First-principles data

CdAlAsS in Pmn21 by DFT (r2SCAN) → incompressibility 67 GPa